At the MACE-MPA-0 (machine-learned potential) level, ε-Ag3Sn (space group Pmmn) (+2.4% biaxial strain in the (001) plane) shows a strain energy per atom of 4.940 meV atom⁻¹ and an avg. in-plane stress (+ = tension) of 1.659 GPa.
According to PET-OMat-S (machine-learned potential), Ge2SiSn (space group P31m) (+3% biaxial strain parallel to (0001), zero out-of-plane strain) has a strain energy per atom of 18.63 meV atom⁻¹ and an avg. in-plane stress (+ = tension) of 3.596 GPa.
According to LDA, NiPt (space group P-6m2) (ε = +3.6% along [0001], all other strain components zero) (remark: doubtful) has a strain energy per atom of 18.98 meV atom⁻¹.
According to SevenNet-0 (machine-learned potential), AlGa3P4 (space group Cm) (+2% biaxial strain parallel to (010), zero out-of-plane strain) has a strain energy per atom of 8.586 meV atom⁻¹ and an avg. in-plane stress (+ = tension) of 3.193 GPa.
According to bond-order (force field), Cd3SeTe2 (space group Imm2) (+2.25% biaxial strain parallel to (001)) has a strain energy per atom of 5.319 meV atom⁻¹ and an avg. in-plane stress (+ = tension) of 1.186 GPa.
At the GFN1-xTB (tight binding) level, Al3As4In4P3 (space group R3m) (+0.5% biaxial strain parallel to (0001)) shows a strain energy per atom of 0.410 meV atom⁻¹ and an avg. in-plane stress (+ = tension) of 0.526 GPa.
At the GFN1-xTB (tight binding) level, wurtzite GeSi (+2.4% biaxial strain parallel to (11-20), zero out-of-plane strain) shows a strain energy per atom of 13.84 meV atom⁻¹ and an avg. in-plane stress (+ = tension) of 3.702 GPa.
According to rigid-ion Morse (force field), cubic BaO3Ti (space group Pm-3m) (uniaxial [110] strain of +1%) has a strain energy per atom of 0.903 meV atom⁻¹ and a uniaxial stress (tension positive) of 2.241 GPa.
According to SevenNet-l3i5 (machine-learned potential), Au2AgSn (space group P-6m2) (+1.6% biaxial strain in the (0001) plane, other dimensions held) has a strain energy per atom of 4.945 meV atom⁻¹ and an avg. in-plane stress (+ = tension) of 2.107 GPa.
At the PET-OMat-S (machine-learned potential) level, Ga4PAsSb2 (space group P1) (+2.25% uniaxial strain along [100], other dimensions held) shows a strain energy per atom of 4.117 meV atom⁻¹ and a uniaxial stress (tension positive) of 2.216 GPa.
At the r2SCAN level, 19H-SiC (space group P3m1) (+3% biaxial strain in the (0001) plane, other dimensions held) shows a strain energy per atom of 34.06 meV atom⁻¹ and an avg. in-plane stress (+ = tension) of 16.59 GPa.
According to SevenNet-0 (machine-learned potential), Cd3Mg2O8Zn3 (space group P3m1) (-1.2% biaxial strain parallel to (11-20)) has a strain energy per atom of 1.747 meV atom⁻¹ and an avg. in-plane stress (+ = tension) of -1.629 GPa.
At the PET-OMat-S (machine-learned potential) level, CuAlSiSe4 (space group I-4) (-3% biaxial strain in the (001) plane) shows a strain energy per atom of 9.383 meV atom⁻¹ and an avg. in-plane stress (+ = tension) of -2.256 GPa.
According to LDA, 2H-MoTe2 (space group P63/mmc) (+2% biaxial strain in the (0001) plane) has a strain energy per atom of 9.838 meV atom⁻¹ and an avg. in-plane stress (+ = tension) of 3.098 GPa.
At the r2SCAN+D3(BJ) level, Bi2Sb4Te9 (space group P-3m1) (-3% biaxial strain in the (0001) plane) shows a strain energy per atom of 14.74 meV atom⁻¹ and an avg. in-plane stress (+ = tension) of -2.430 GPa.
At the PBEsol level, HfO8Sn3 (space group C222) (-0.75% biaxial strain parallel to (001)) shows a strain energy per atom of 0.946 meV atom⁻¹ and an avg. in-plane stress (+ = tension) of -1.297 GPa.